Calculated properties

Calculations on Y4GeSeS2 in P2/m, monoclinic with r2SCAN yield an imaginary part of the dielectric constant due to interband transitions at 3 eV of 6.5 and an imaginary part of the dielectric constant due to interband transitions at 5 eV of 5.6.
Calculations on ScHf2Pd2 in P4/mbm, tetragonal with r2SCAN yield an imaginary part of the dielectric constant due to interband transitions at 0.5 eV of 68, an imaginary part of the dielectric constant due to interband transitions at 0.75 eV of 46, an imaginary part of the dielectric constant due to interband transitions at 1 eV of 48, an imaginary part of the dielectric constant due to interband transitions at 1.25 eV of 49, an imaginary part of the dielectric constant due to interband transitions at 1.5 eV of 26 and an imaginary part of the dielectric constant due to interband transitions at 2 eV of 20.
Calculations on CuZr2S4 in Fd-3m, cubic with r2SCAN yield an imaginary part of the dielectric constant due to interband transitions at 0.5 eV of 3.8, an imaginary part of the dielectric constant due to interband transitions at 0.75 eV of 2.1, an imaginary part of the dielectric constant due to interband transitions at 1 eV of 1.8, an imaginary part of the dielectric constant due to interband transitions at 1.25 eV of 1.2, an imaginary part of the dielectric constant due to interband transitions at 1.5 eV of 1.6 and an imaginary part of the dielectric constant due to interband transitions at 2 eV of 9.9.
With r2SCAN, we obtain for Mg3RhIn2 in Cmmm, orthorhombic an imaginary part of the dielectric constant due to interband transitions at 0.5 eV of 114, an imaginary part of the dielectric constant due to interband transitions at 0.75 eV of 77, an imaginary part of the dielectric constant due to interband transitions at 1 eV of 44, an imaginary part of the dielectric constant due to interband transitions at 1.25 eV of 30, an imaginary part of the dielectric constant due to interband transitions at 1.5 eV of 25 and an imaginary part of the dielectric constant due to interband transitions at 2 eV of 14.
With r2SCAN, we obtain for SrLa2In9 in P4/mmm an imaginary part of the dielectric constant due to interband transitions at 3 eV of 6.2 and an imaginary part of the dielectric constant due to interband transitions at 5 eV of 5.8.
With r2SCAN, we obtain for CaIr3Ga2 in P6/mmm, hexagonal an imaginary part of the dielectric constant due to interband transitions at 0.5 eV of 22, an imaginary part of the dielectric constant due to interband transitions at 0.75 eV of 36, an imaginary part of the dielectric constant due to interband transitions at 1 eV of 59, an imaginary part of the dielectric constant due to interband transitions at 1.25 eV of 45, an imaginary part of the dielectric constant due to interband transitions at 1.5 eV of 34 and an imaginary part of the dielectric constant due to interband transitions at 2 eV of 12.
With r2SCAN, we obtain for Zr2FeGe2 in P4/mbm, tetragonal an imaginary part of the dielectric constant due to interband transitions at 3 eV of 13 and an imaginary part of the dielectric constant due to interband transitions at 5 eV of 12.
Calculations on Ca2Y2Pt3 in R-3m, rhombohedral with r2SCAN yield an imaginary part of the dielectric constant due to interband transitions at 0.5 eV of 42, an imaginary part of the dielectric constant due to interband transitions at 0.75 eV of 46, an imaginary part of the dielectric constant due to interband transitions at 1 eV of 38, an imaginary part of the dielectric constant due to interband transitions at 1.25 eV of 21, an imaginary part of the dielectric constant due to interband transitions at 1.5 eV of 17 and an imaginary part of the dielectric constant due to interband transitions at 2 eV of 15.
With r2SCAN, we obtain for Y4Ni3Ge in Pmm2, orthorhombic an imaginary part of the dielectric constant due to interband transitions at 0.5 eV of 54, an imaginary part of the dielectric constant due to interband transitions at 0.75 eV of 42, an imaginary part of the dielectric constant due to interband transitions at 1 eV of 34, an imaginary part of the dielectric constant due to interband transitions at 1.25 eV of 28, an imaginary part of the dielectric constant due to interband transitions at 1.5 eV of 28 and an imaginary part of the dielectric constant due to interband transitions at 2 eV of 18.
With r2SCAN, we obtain for MgAu6Zn6 in P6/mmm, hexagonal an imaginary part of the dielectric constant due to interband transitions at 0.5 eV of 150, an imaginary part of the dielectric constant due to interband transitions at 0.75 eV of 62, an imaginary part of the dielectric constant due to interband transitions at 1 eV of 36, an imaginary part of the dielectric constant due to interband transitions at 1.25 eV of 31, an imaginary part of the dielectric constant due to interband transitions at 1.5 eV of 34 and an imaginary part of the dielectric constant due to interband transitions at 2 eV of 21.
Calculations on Ti5AlSb2 in I4/mcm, tetragonal with r2SCAN yield an imaginary part of the dielectric constant due to interband transitions at 3 eV of 14 and an imaginary part of the dielectric constant due to interband transitions at 5 eV of 8.9.
With r2SCAN, we obtain for ZrGa2Al3 in C2/c an imaginary part of the dielectric constant due to interband transitions at 0.5 eV of 83, an imaginary part of the dielectric constant due to interband transitions at 0.75 eV of 68, an imaginary part of the dielectric constant due to interband transitions at 1 eV of 58, an imaginary part of the dielectric constant due to interband transitions at 1.25 eV of 41, an imaginary part of the dielectric constant due to interband transitions at 1.5 eV of 39 and an imaginary part of the dielectric constant due to interband transitions at 2 eV of 33.
With r2SCAN, we obtain for ordered Ba0.5Sr0.5Al2 in Imm2, orthorhombic an imaginary part of the dielectric constant due to interband transitions at 3 eV of 18 and an imaginary part of the dielectric constant due to interband transitions at 5 eV of 3.5.
Calculations on LaMg2Cu2Ge2 in R-3m, rhombohedral with r2SCAN yield an imaginary part of the dielectric constant due to interband transitions at 3 eV of 19 and an imaginary part of the dielectric constant due to interband transitions at 5 eV of 7.9.
Calculations on Rh3InPbS2 in R-3m, rhombohedral with r2SCAN yield an imaginary part of the dielectric constant due to interband transitions at 0.5 eV of 25, an imaginary part of the dielectric constant due to interband transitions at 0.75 eV of 39, an imaginary part of the dielectric constant due to interband transitions at 1 eV of 27, an imaginary part of the dielectric constant due to interband transitions at 1.25 eV of 29, an imaginary part of the dielectric constant due to interband transitions at 1.5 eV of 24 and an imaginary part of the dielectric constant due to interband transitions at 2 eV of 14.
Calculations on ScNi4Sn6 in I-42m with r2SCAN yield an imaginary part of the dielectric constant due to interband transitions at 3 eV of 16 and an imaginary part of the dielectric constant due to interband transitions at 5 eV of 9.1.
With r2SCAN, we obtain for Ca2Cu7Ga in P-4m2, tetragonal an imaginary part of the dielectric constant due to interband transitions at 3 eV of 5.9 and an imaginary part of the dielectric constant due to interband transitions at 5 eV of 4.1.
Calculations on La2Ni4PtAs3 in P-4m2, tetragonal with r2SCAN yield an imaginary part of the dielectric constant due to interband transitions at 0.5 eV of 46, an imaginary part of the dielectric constant due to interband transitions at 0.75 eV of 24, an imaginary part of the dielectric constant due to interband transitions at 1 eV of 22, an imaginary part of the dielectric constant due to interband transitions at 1.25 eV of 30, an imaginary part of the dielectric constant due to interband transitions at 1.5 eV of 24 and an imaginary part of the dielectric constant due to interband transitions at 2 eV of 15.
Calculations on Pt4GaSi in P4/mmm with r2SCAN yield an imaginary part of the dielectric constant due to interband transitions at 0.5 eV of 18, an imaginary part of the dielectric constant due to interband transitions at 0.75 eV of 25, an imaginary part of the dielectric constant due to interband transitions at 1 eV of 34, an imaginary part of the dielectric constant due to interband transitions at 1.25 eV of 32, an imaginary part of the dielectric constant due to interband transitions at 1.5 eV of 29 and an imaginary part of the dielectric constant due to interband transitions at 2 eV of 23.
With r2SCAN, we obtain for LaZr4Zn5 in P4/mmm, tetragonal an imaginary part of the dielectric constant due to interband transitions at 0.5 eV of 56, an imaginary part of the dielectric constant due to interband transitions at 0.75 eV of 37, an imaginary part of the dielectric constant due to interband transitions at 1 eV of 31, an imaginary part of the dielectric constant due to interband transitions at 1.25 eV of 28, an imaginary part of the dielectric constant due to interband transitions at 1.5 eV of 26 and an imaginary part of the dielectric constant due to interband transitions at 2 eV of 24.
With r2SCAN, we obtain for MoNi9Si2 in P4/mmm, tetragonal an imaginary part of the dielectric constant due to interband transitions at 3 eV of 15 and an imaginary part of the dielectric constant due to interband transitions at 5 eV of 8.2.
Calculations on La6GeAs3P2 in C2/m with r2SCAN+rVV10 yield an imaginary part of the dielectric constant due to interband transitions at 0.5 eV of 20, an imaginary part of the dielectric constant due to interband transitions at 0.75 eV of 15, an imaginary part of the dielectric constant due to interband transitions at 1 eV of 9.7, an imaginary part of the dielectric constant due to interband transitions at 1.25 eV of 9.2, an imaginary part of the dielectric constant due to interband transitions at 1.5 eV of 8.8 and an imaginary part of the dielectric constant due to interband transitions at 2 eV of 7.5.
Calculations on PtAu5 in Cmmm, orthorhombic with r2SCAN yield an imaginary part of the dielectric constant due to interband transitions at 3 eV of 7.6 and an imaginary part of the dielectric constant due to interband transitions at 5 eV of 5.2.
Calculations on Heusler Rh2MnSn in Fm-3m with r2SCAN yield an imaginary part of the dielectric constant due to interband transitions at 0.5 eV of 29, an imaginary part of the dielectric constant due to interband transitions at 0.75 eV of 21, an imaginary part of the dielectric constant due to interband transitions at 1 eV of 15, an imaginary part of the dielectric constant due to interband transitions at 1.25 eV of 16, an imaginary part of the dielectric constant due to interband transitions at 1.5 eV of 16 and an imaginary part of the dielectric constant due to interband transitions at 2 eV of 14.